{"formula": "chalcopyrite MgSiN2", "sg": "I-42d", "case": "(110) surface, 4.9 Å film", "xc": "PBE+D3(BJ)", "conduction band minimum below the vacuum level [eV]": 3.10}
{"formula": "Al1 As6 Ga5 (010) surface", "sg": "No. 8", "case": "18.3-Å-thick slab", "xc": "HSE06@PBE", "conduction band minimum below the vacuum level [eV]": 3.89}